Calculated properties

Crystal, Symmetry, System, Functional, Remark, Result
Si, Fd3̄m, "ordered substitutional alloy with Mg occupying 1/16 of the Si sites, electrically neutral F4̄3m cell of Si₁₅Mg, tensile test along [111], fully relaxed apart from the imposed strain", HSE06 on r²SCAN geometries, "not checked against measurements; a rough estimate, from a coarse k-mesh; earlier instabilities weren't tested", tensile σ_ideal (estimated at r2SCAN ε_peak) 16.3 GPa
Mo, Im3̄m, "relaxed [111] tensile loading at a fixed hydrostatic pressure of 4 GPa, with the pressurized crystal as the stress and strain reference", RPBE, not checked against measurements, tensile σ_ideal (first true-stress peak) 30.7 GPa; nominal tensile strain at the stress maximum 22.5 %
AlN, P6₃mc, "ordered substitutional alloy with Zn occupying 1/8 of the Al sites, wurtzite-type, uncharged Al₇ZnN₈ cell in space group P3m1, [0001] tensile loading with all other stresses relaxed to zero", DFT (r2SCAN), not checked against measurements; earlier instabilities weren't tested, tensile σ_ideal (first true-stress peak) 40.6 GPa; nominal tensile strain at the stress maximum 15 %; relative change in theoretical tensile strength σth vs. the pure host -5.0 %
Cu, Fm3̄m, "relaxed [111] tensile loading at a fixed hydrostatic pressure of 4 GPa, with the pressurized crystal as the stress and strain reference", RPBE, not checked against measurements; in r2SCAN an instability sets in before the peak, tensile σ_ideal (first true-stress peak) 22.5 GPa; nominal tensile strain at the stress maximum 25 %